DFT results

r2SCAN meta-GGA predicts that EuPtGe3 (I4mm) has a √⟨u_c²⟩ of Eu at 298 K of 0.096 Å, a r.m.s. amplitude of thermal vibration of Eu transverse to the c-axis at T = 298 K of 0.102 Å, a √⟨u_c²⟩ of Pt at 298 K of 0.078 Å, a r.m.s. amplitude of thermal vibration of Pt transverse to the c-axis at T = 298 K of 0.081 Å, a √⟨u_c²⟩ of Ge at 298 K of 0.087 Å and a r.m.s. amplitude of thermal vibration of Ge transverse to the c-axis at T = 298 K of 0.094 Å.
r²SCAN+U gives Sr2Co(BO3)2 (C2/m) a r.m.s. amplitude of vibration of strontium parallel to the a axis at 298 K of 0.072 Å, a square root of the b-axis mean-square displacement of Sr at 298 K of 0.081 Å, a √⟨u_c²⟩ of Sr at 298 K of 0.090 Å, a r.m.s. amplitude of vibration of cobalt parallel to the a axis at 298 K of 0.082 Å, a square root of the b-axis mean-square displacement of Co at 298 K of 0.068 Å and a √⟨u_c²⟩ of Co at 298 K of 0.076 Å.
r2SCAN meta-GGA gives Na5PaS5 (C2/m) a r.m.s. amplitude of vibration of sulfur parallel to the a axis at 298 K of 0.109 Å, a square root of the b-axis mean-square displacement of S at 298 K of 0.110 Å and a √⟨u_c²⟩ of S at 298 K of 0.112 Å.
r2SCAN meta-GGA predicts that Ba2ReO5 (Pnma) has a r.m.s. amplitude of vibration of oxygen parallel to the a axis at 298 K of 0.107 Å, a square root of the b-axis mean-square displacement of O at 298 K of 0.112 Å and a √⟨u_c²⟩ of O at 298 K of 0.105 Å.
r²SCAN+U predicts that MnVO4 (Imma) has a r.m.s. amplitude of vibration of oxygen parallel to the a axis at 298 K of 0.071 Å, a square root of the b-axis mean-square displacement of O at 298 K of 0.075 Å and a √⟨u_c²⟩ of O at 298 K of 0.091 Å.
r²SCAN+U predicts that BaLa2Cr2O7 (I4/mmm) has a √⟨u_c²⟩ of Ba at 298 K of 0.065 Å, a r.m.s. amplitude of thermal vibration of Ba transverse to the c-axis at T = 298 K of 0.070 Å, a √⟨u_c²⟩ of La at 298 K of 0.056 Å, a r.m.s. amplitude of thermal vibration of La transverse to the c-axis at T = 298 K of 0.071 Å, a √⟨u_c²⟩ of Cr at 298 K of 0.059 Å and a r.m.s. amplitude of thermal vibration of Cr transverse to the c-axis at T = 298 K of 0.051 Å.
r2SCAN meta-GGA predicts that CsAlSiO4 (Pna21) has a r.m.s. amplitude of vibration of cesium parallel to the a axis at 298 K of 0.132 Å, a square root of the b-axis mean-square displacement of Cs at 298 K of 0.136 Å, a √⟨u_c²⟩ of Cs at 298 K of 0.138 Å, a r.m.s. amplitude of vibration of aluminum parallel to the a axis at 298 K of 0.084 Å, a square root of the b-axis mean-square displacement of Al at 298 K of 0.082 Å and a √⟨u_c²⟩ of Al at 298 K of 0.077 Å.
r2SCAN meta-GGA predicts that olivine-type NaEuGeO4 has a r.m.s. amplitude of vibration of germanium parallel to the a axis at 298 K of 0.073 Å, a square root of the b-axis mean-square displacement of Ge at 298 K of 0.078 Å, a √⟨u_c²⟩ of Ge at 298 K of 0.071 Å, a r.m.s. amplitude of vibration of oxygen parallel to the a axis at 298 K of 0.094 Å, a square root of the b-axis mean-square displacement of O at 298 K of 0.099 Å and a √⟨u_c²⟩ of O at 298 K of 0.091 Å.
r²SCAN+rVV10 predicts that Ra2H2Te (I4/mmm) has a √⟨u_c²⟩ of Ra at 298 K of 0.118 Å, a r.m.s. amplitude of thermal vibration of Ra transverse to the c-axis at T = 298 K of 0.112 Å, a √⟨u_c²⟩ of H at 298 K of 0.177 Å, a r.m.s. amplitude of thermal vibration of H transverse to the c-axis at T = 298 K of 0.174 Å, a √⟨u_c²⟩ of Te at 298 K of 0.138 Å and a r.m.s. amplitude of thermal vibration of Te transverse to the c-axis at T = 298 K of 0.108 Å.
r2SCAN meta-GGA gives yttrium pentaphosphate (YP5O14) (C2/c) a r.m.s. amplitude of vibration of yttrium parallel to the a axis at 298 K of 0.074 Å, a square root of the b-axis mean-square displacement of Y at 298 K of 0.073 Å, a √⟨u_c²⟩ of Y at 298 K of 0.072 Å, a r.m.s. amplitude of vibration of phosphorus parallel to the a axis at 298 K of 0.075 Å, a square root of the b-axis mean-square displacement of P at 298 K of 0.080 Å and a √⟨u_c²⟩ of P at 298 K of 0.078 Å.
r²SCAN+rVV10 predicts that lead formate (C2H2O4Pb) (P212121) has a r.m.s. amplitude of vibration of carbon parallel to the a axis at 298 K of 0.127 Å, a square root of the b-axis mean-square displacement of C at 298 K of 0.133 Å, a √⟨u_c²⟩ of C at 298 K of 0.133 Å, a r.m.s. amplitude of vibration of oxygen parallel to the a axis at 298 K of 0.142 Å, a square root of the b-axis mean-square displacement of O at 298 K of 0.143 Å and a √⟨u_c²⟩ of O at 298 K of 0.161 Å.
r2SCAN meta-GGA gives Ca2BN2F (Pnma) a r.m.s. amplitude of vibration of calcium parallel to the a axis at 298 K of 0.086 Å, a square root of the b-axis mean-square displacement of Ca at 298 K of 0.085 Å, a √⟨u_c²⟩ of Ca at 298 K of 0.094 Å, a r.m.s. amplitude of vibration of boron parallel to the a axis at 298 K of 0.086 Å, a square root of the b-axis mean-square displacement of B at 298 K of 0.085 Å and a √⟨u_c²⟩ of B at 298 K of 0.084 Å.
r²SCAN+U gives VB2O4 (C2/c) a r.m.s. amplitude of vibration of vanadium parallel to the a axis at 298 K of 0.052 Å, a square root of the b-axis mean-square displacement of V at 298 K of 0.056 Å, a √⟨u_c²⟩ of V at 298 K of 0.054 Å, a r.m.s. amplitude of vibration of boron parallel to the a axis at 298 K of 0.061 Å, a square root of the b-axis mean-square displacement of B at 298 K of 0.058 Å and a √⟨u_c²⟩ of B at 298 K of 0.055 Å.
r²SCAN+rVV10 gives Ba3LaBiS6 (R-3c) a √⟨u_c²⟩ of Ba at 298 K of 0.107 Å, a r.m.s. amplitude of thermal vibration of Ba transverse to the c-axis at T = 298 K of 0.102 Å, a √⟨u_c²⟩ of La at 298 K of 0.084 Å, a r.m.s. amplitude of thermal vibration of La transverse to the c-axis at T = 298 K of 0.098 Å, a √⟨u_c²⟩ of Bi at 298 K of 0.085 Å and a r.m.s. amplitude of thermal vibration of Bi transverse to the c-axis at T = 298 K of 0.093 Å.
r²SCAN+U predicts that langasite Ba3Fe3NbSi2O14 has a √⟨u_c²⟩ of Si at 298 K of 0.075 Å, a r.m.s. amplitude of thermal vibration of Si transverse to the c-axis at T = 298 K of 0.078 Å, a √⟨u_c²⟩ of O at 298 K of 0.102 Å and a r.m.s. amplitude of thermal vibration of O transverse to the c-axis at T = 298 K of 0.109 Å.
r2SCAN meta-GGA gives Ba3V2O3S4 (P63) a √⟨u_c²⟩ of S at 298 K of 0.097 Å and a r.m.s. amplitude of thermal vibration of S transverse to the c-axis at T = 298 K of 0.119 Å.